DFT results

When the product complex of the gas-phase protolysis Ru(EtCp)2 + N2H4 → Ru(NH2NH)(EtCp) + EtCpH (singlet; EtCpH: 1-ethylcyclopentadiene) is calculated with PBE0-D3(BJ)//ωB97X-D3(BJ) (remark: not checked against measurements), the ΔH(298 K) relative to separated reactants is 116.4 kJ mol⁻¹.
When the reactant-complex minimum on the gas-phase potential energy surface for Si(OCH3)3(CH2CH2CH3) + C6H5OH → Si(OCH3)2(OC6H5)(CH2CH2CH3) + CH3OH (singlet; second reactant: a molecular model of a phenolic hydroxyl; surface modeled: an oxidised carbon mask, or a resist) is calculated with r²SCAN-D4//ωB97X-D3(BJ) (remark: not checked against measurements), the ΔH(298 K) relative to separated reactants is -40.0 kJ mol⁻¹.
When the reactant complex for gas-phase abstraction from MoO2Br2 by SiCl3 to give MoO2Br and SiBrCl3 (calculated as a doublet) is calculated with ωB97M-V//ωB97X-D3(BJ) (remark: not checked against measurements), the ΔH(298 K) relative to separated reactants is -19.9 kJ mol⁻¹.
When the reactant complex of the gas-phase insertion Al(CH3)2Cl + SiF2 → Al(SiF2CH3)(CH3)Cl (singlet) is calculated with ωB97M-V//ωB97X-D3(BJ) (remark: not checked against measurements), the ΔH(298 K) relative to separated reactants is -78.3 kJ mol⁻¹.
When the reactant complex for gas-phase abstraction from NiCl2 by CH3 to give NiCl and CH3Cl (calculated as a doublet) is calculated with r²SCAN-D4//ωB97X-D3(BJ) (remark: not checked against measurements; spin-contaminated), the ΔH(298 K) relative to separated reactants is -133.4 kJ mol⁻¹.
When the product complex of the gas-phase abstraction Pt(CH3)2(cod) + OH → Pt(cyclo[CH2CH2CHCHCH2CHCHCH])(CH3)2 + H2O (doublet; cod: 1,5-cyclooctadiene) is calculated with ωB97M-V//ωB97X-D3(BJ) (remark: not checked against measurements), the ΔH(298 K) relative to separated reactants is -136.9 kJ mol⁻¹.
We ran ωB97M-V//ωB97X-D3(BJ) on the reactant complex of the gas-phase abstraction Rh(acac)(cod) + H → Rh(cyclo[CH2CH2CHCHCH2CHCHCH])(acac) + H2 (doublet; acac: acetylacetonate, cod: 1,5-cyclooctadiene) (remark: not checked against measurements) and found that its ΔH(298 K) relative to separated reactants is -106.1 kJ mol⁻¹.
We ran PW6B95-D3(BJ)//ωB97X-D3(BJ) on the reactant complex of the gas-phase oxygen transfer MoCl4 + N2O → MoOCl4 + N2 (spin multiplicity 3) (remark: not checked against measurements) and found that its ΔH(298 K) relative to separated reactants is -13.3 kJ mol⁻¹.
We ran PBE0-D3(BJ)//ωB97X-D3(BJ) on the complex of RuHCl(CO)3 with SiH3SiH2Cl formed when RuCl2(CO)3 and Si2H6 exchange ligands in the gas phase (multiplicity = 1) (remark: not checked against measurements) and found that its ΔH(298 K) relative to separated reactants is -99.5 kJ mol⁻¹.
We ran PBE0-D3(BJ)//ωB97X-D3(BJ) on the product complex of the gas-phase ligand exchange GaF3 + Al(CH3)2Cl → GaClF2 + Al(CH3)2F (singlet) (remark: not checked against measurements) and found that its ΔH(298 K) relative to separated reactants is -230.7 kJ mol⁻¹.
When the RhCl(CO)2···CH3OH precursor complex on the gas-phase oxidative-addition pathway to RhH(CH3O)Cl(CO)2 (multiplicity = 1) is calculated with ωB97M-V//ωB97X-D3(BJ) (remark: not checked against measurements), the ΔH(298 K) relative to separated reactants is -118.3 kJ mol⁻¹.
When the reactant complex of the gas-phase ligand exchange WOCl4 + SiH3N(CH3)2 → WO(N(CH3)2)Cl3 + SiH3Cl (singlet) is calculated with r²SCAN-D4//ωB97X-D3(BJ) (remark: not checked against measurements), the ΔH(298 K) relative to separated reactants is -51.6 kJ mol⁻¹.
When the pre-reaction complex for MoO2Br2 + Si(OH)(NH2)3 → MoO(OSi(NH2)3)(OH)Br2 in the gas phase (singlet; second reactant: a molecular model of a silanol on nitride; surface modeled: silicon nitride) is calculated with PBE0-D3(BJ)//ωB97X-D3(BJ) (remark: not checked against measurements), the ΔH(298 K) relative to separated reactants is -82.3 kJ mol⁻¹.
When the reactant complex of the gas-phase ligand exchange MoO2Cl2 + SiH3N(CH3)2 → MoO2(N(CH3)2)Cl + SiH3Cl (multiplicity = 1) is calculated with ωB97M-V//ωB97X-D3(BJ) (remark: not checked against measurements), the ΔH(298 K) relative to separated reactants is -62.9 kJ mol⁻¹.
When an intermediate of the gas-phase ligand exchange Rh(CH2CHCHCH2)Cp + AlCl3 → Rh(CH2CHCHCH2)Cl + AlCpCl2 (singlet, with both the reactant and the product bonds) is calculated with ωB97M-V//ωB97X-D3(BJ) (remark: not checked against measurements), the ΔH(298 K) relative to separated reactants is -30.7 kJ mol⁻¹.
We ran PBE0-D3(BJ)//ωB97X-D3(BJ) on the reactant adduct in the vapor-phase ligand-exchange step Ta(CH3)3Cl2 + BH3 → TaH(CH3)2Cl2 + BH2CH3 (multiplicity = 1) (remark: not checked against measurements) and found that its ΔH(298 K) relative to separated reactants is -70.2 kJ mol⁻¹.